Formula, Symmetry, System, Functional, Remark, Result
Si(100)-(2×1):H with one H bonded to each Si of every dimer, -, "band of the Si-H stretch of SiH bonded to three Si (5 modes per cell) at the reacting site before the step Si-H* + Hf(MeCp)2Me(OMe) → Si-Hf(MeCp)2(OMe)* + CH4, 1.2 nm² supercell", PBEsol, -, mean length of the stretching bonds 1.506 Å
the gas-phase protolysis Pt(CH3)(NH2)(cod) + NH3 → Pt(NH2)2(cod) + CH4, -, "cod: 1,5-cyclooctadiene", transition-state theory with Eckart tunneling on PW6B95-D3(BJ)//ωB97X-D3(BJ), the same calculation in ωB97M-V missed its lab check on rates, "log10 of the rate constant in cm³ molecule⁻¹ s⁻¹ (100 °C, high-pressure limit) -39.9; log10 of the rate constant in cm³ molecule⁻¹ s⁻¹ (200 °C, high-pressure limit) -34.7; log10 of the rate constant in cm³ molecule⁻¹ s⁻¹ (300 °C, high-pressure limit) -31.1; log10 of the rate constant in cm³ molecule⁻¹ s⁻¹ (400 °C, high-pressure limit) -28.5"
(0001) face of beta-Si₃N₄ carrying 6.0 OH sites and 6.0 NH sites per nm², -, "band of the bend of NH bonded to two Si (mixed with the torsion of OH bonded to Si; the lower in wavenumber of 2 such; one mode per cell) at the reacting site before the step O-H* + SiMe3(NMe2) → O-SiMe3* + HNMe2, 1.5 nm² supercell", rev-vdW-DF2, not checked against measurements, "infrared intensity (per cell, field normal to the surface) 6.6 km/mol"
cubic ZnS, -, Sr(Zn), DD-RSH-CAM, -, "distance from the Sr atom to its nearest neighbour, S (charge +1) 2.73 Å; displacement of the Sr atom from the lattice site (charge +1) 0.88 Å; distance from the Sr atom to its nearest neighbour, S (charge 0) 2.67 Å; displacement of the Sr atom from the lattice site (charge 0) 0.13 Å"
anatase (TiO₂), -, "Co(Ti), charge +2, spin 3/2, about C1 symmetry, nucleus: O with 3 Ti at 1.91 to 2.00 Å, 4.21 Å from the atom with the most spin, mean of 2 alike", r2SCAN on HSE06 geometries, "a lower, rearranged state exists; the sign means little, as η is near 1", quadrupole coupling eQVzz/h of ¹⁷O -0.95 MHz
Rh, Fm3̄m, "tungsten impurity atom on the (111) facet, W adatom attached to the close-packed B-type step (triangular microfacet) of unreconstructed vicinal (332), terrace width 12.3 Å, one W per 8.0 Å of step", RPBE on rescaled PBEsol geometries, -, magnetic moment of W 0.0 μB
a single Si adatom on bare ZrN(100), -, -, r2SCAN+rVV10, this method missed its lab check on barriers; the program warned about an electronic state, hopping diffusion barrier in the easiest direction 2.123 eV
amorphous indium gallium zinc oxide with an atomic ratio of In:Ga:Zn = 2:3:1, -, "O atom (bonded to 2 Ga and 2 Zn; 2.81 Å from the defect) at an O vacancy with one H 5.5 Å away (charge +1; as H on metal; the missing O was bonded to 1 In and 2 Ga; the metals nearest to the vacant site are Ga at 1.8 Å, Ga at 2.1 Å, In at 2.3 Å, Ga at 2.8 Å and Ga at 3.3 Å)", LAK on r2SCAN geometries, such values missed their lab check; a learned potential made the glass, quadrupole coupling C_Q of ¹⁷O 2.59 MHz
amorphous In-Ga mixed oxide with a molar In-to-Ga ratio of 1:5, -, "O atom (bonded to 3 Ga; 3.29 Å from the defect) at an O vacancy (charge +2; the missing O was bonded to 1 In and 2 Ga; nearest metals In at 2.3 Å, Ga at 2.5 Å, Ga at 2.9 Å, Ga at 3.1 Å and Ga at 3.3 Å)", LAK on r2SCAN geometries, such values missed their lab check; a learned potential made the glass; includes a lasting rearrangement of the glass, quadrupole coupling C_Q of ¹⁷O 5.02 MHz
NiAl, Pm-3m, "Ru-O pair (Ru on Ni's site and O off-centre on a vacant Ni site), CsCl type structure, 108-site supercell, 4.34 Å apart, on lattice sites 4.96 Å apart, sharing 1 host neighbour, O beside 4 Al and 1 Ni", RPBE on rescaled r2SCAN geometries, not checked against measurements; may include binding to the vacancy beside O, binding energy (positive if they attract) 0.039 eV
amorphous Ga-Zn mixed oxide with a molar Ga-to-Zn ratio of 1:2, -, "O atom (bonded to 3 Ga; 3.96 Å from the defect) at interstitial H (charge -1; as a hydroxyl; nearest metals Zn at 2.4 Å, Zn at 2.4 Å, Zn at 2.4 Å, Zn at 2.7 Å and Ga at 2.9 Å)", r2SCAN, "such values missed their lab check; a learned potential made the glass; it may ionize in a larger cell; metals trap two of the electrons, and in HSE06 such forms are almost never as stable as charge +1; includes a lasting rearrangement of the glass", quadrupole coupling C_Q of ¹⁷O 4.54 MHz; field-gradient asymmetry η 0.45
bond scission in SiH₃CH₃* to give CH₃* and SiH₃* on Si-terminated CoSi₂(111) with a pre-existing Cl adlayer of 9.9 atoms per nm², -, 1.12 nm² surface supercell, harmonic transition-state theory on optB88-vdW//rev-vdW-DF2, "the same calculation in rev-vdW-DF2 missed its lab check on clean surfaces' barriers; the layer has a lower arrangement that the search missed; the surface itself rearranges; may include a further rebuilding of the surface; no saddle, and the path may rise further", "log10 of the reaction probability per collision from the gas (300 °C, if the layer doesn't block it) -27.0"
Mg at a Σ = 13 (510)[001] symmetric tilt GB in face-centred cubic Al, -, A = 1.22 nm² per solute, r2SCAN, only its sign was checked against measurements, Rice-Wang change in the work of separation per solute atom (negative if embrittling) (solute left where the cleavage finds it) 0.31 eV; change in the work of separation per area (solute left where the cleavage finds it) 0.04 J/m²
"Si at the Mo/β-Si₃N₄ coincidence phase boundary, (110) plane of Mo against (0001) plane of β-Si₃N₄", -, "interfacial solute density of one atom per 1.05 nm², 15:2 surface cells in coincidence at 19.5°, Si₃N₄ side strained by 3.6% and 1.5%", r2SCAN, "this method missed its lab check; an idealized interface, with no sites tried inside the Si3N4; the fracture surfaces are metastable; the parted face has a broken bond, near which the guest sits; includes a transfer of charge that parted faces wouldn't have", Rice-Wang change in the work of separation per solute atom (negative if embrittling) (solute on the Si3N4 fracture surface) -0.44 eV; change in the work of separation per area (solute on the Si3N4 fracture surface) -0.07 J/m²
gas-phase ligand exchange Zn(C2H5)2 + Al(N(CH3)2)3 → Zn(N(CH3)2)(C2H5) + Al(N(CH3)2)2(C2H5), -, -, PW6B95-D3(BJ)//ωB97X-D3(BJ), not checked against measurements, reaction enthalpy at 298 K 50.5 kJ/mol
F on O's site in amorphous In-Ga-Zn oxide (In:Ga:Zn = 10:1:1), -, mean over sites, HSE06, "a learned potential made the glass; not checked against measurements; the sites that gave a value needn't be typical; some of the neutral vacancies are shallow in r2SCAN, and may ionise in a larger cell", "Fermi level, counted upwards from the conduction band minimum, at which the ion takes two electrons and parts into a neutral O vacancy and a distant ion (charge +1) 0.87 eV"